Simulation summary

crystal	symmetry	system	theory	remark	result
AlSbSiS	P3m1	-	r2SCAN+D3(BJ)	-	ρ 3.414 g/cm³; avg. NN distance r_NN 2.422 Å; unit-cell parameter a 3.812 Å; unit-cell parameter c 8.073 Å; mean distance d_avg of the 3 nearest atoms from the Sb site 2.546 Å
Mg₃Pt₂Cu	Cmmm	-	AM05	-	electronic density of states near the Fermi level (within about 0.2 eV) 0.338 states/eV per atom
ScAsO4	I41/a	-	r2SCAN	-	ΔE_f -2.47 eV per atom
V₄Rh₄Ga₂BiSb	I4̄	cell parameters taken from Nb₄Rh₄Ga₂BiSb	HSE06	without LO-TO splitting	top zone-centre optical mode 241 1/cm
CaB₂HfO₆	R3̄c	-2.4% biaxial strain parallel to (0001)	r2SCAN+SOC	-	strain energy 10.90 meV/atom; avg. in-plane stress (+ = tension) -6.500 GPa
ordered HgGe₀.₅Si₀.₅As₂	I4̄2m	cell parameters taken from Cd₂GeSiAs₄	r2SCAN+SOC	-	electronic density of states near the Fermi level (within about 0.2 eV) 0.141 states/eV per atom
MgCa₂F₆	P3̄1m	[0001] axis strained by +3%, remaining dimensions unchanged	PBEsol	without LO-TO splitting	top zone-centre optical mode 409 1/cm
indium bismuthide	P6₃mc	-	r2SCAN	-	electronic density of states near the Fermi level (within about 0.2 eV) 0.046 states/eV per atom; energy relative to the P4/nmm phase -42.60 meV/atom
SrAgGe₃	Fmm2	-	HSE06	-	volume per atom 22.1 Å3/atom
In3GaP3As	Amm2	-	PBEsol	-	volume per atom 24.7 Å3/atom
Zn4O3S	I-42m	at 12 GPa	r2SCAN	-	unit-cell parameter a 4.680 Å; unit-cell parameter c 9.042 Å; ρ 5.728 g/cm³; avg. NN distance r_NN 1.970 Å; shortest bond length from S to its first coordination sphere 2.217 Å; maximum distance from S to its first-shell neighbors 2.217 Å
CaZn₃SeTe₃	R3m	+1.6% biaxial strain parallel to (0001)	LDA	-	strain energy 4.003 meV/atom; avg. in-plane stress (+ = tension) 1.359 GPa